First-principles data

the elementary step cyclo[C(C(CH3)2)CHCHC(CH3)CHCH]* -> cyclo[C(C(CH2)(CH3))CHCHC(CH3)CHCH]* + H* on the Ru(0001) surface was studied in harmonic transition-state theory on r²SCAN+rVV10//rev-vdW-DF2 (remark: the same calculation in rev-vdW-DF2 missed its lab check on barriers), where its log10 of the forward rate coefficient in s⁻¹ at 200 °C equals 7.0, its log10 of the forward rate coefficient in s⁻¹ at 300 °C equals 8.1, its log10 of the forward rate coefficient in s⁻¹ at 400 °C equals 8.9 and its log10 kb (s⁻¹ per site, unit coverages) at 300 °C equals 2.1.
the reaction Mo(CH2CHCH2)Cp(CO)2* → MoCp(CO)2* + CH2CHCH2* on Mo(110) precovered with 4.6 H per nm² (supercell area of 1.75 nm²) was studied in harmonic transition-state theory on r²SCAN+rVV10//rev-vdW-DF2 (remark: the same calculation in rev-vdW-DF2 missed its lab check on clean surfaces' barriers; a bond is so stretched that an adsorbate may be little more than its pieces; an adsorbed state may be short-lived; only an estimate, as no saddle converged; may be too fast, as any rise to the separated fragments isn't counted), where its log10 of the forward rate coefficient in s⁻¹ at 200 °C equals 10.7, its log10 of the forward rate coefficient in s⁻¹ at 300 °C equals 11.0 and its log10 of the forward rate coefficient in s⁻¹ at 400 °C equals 11.2.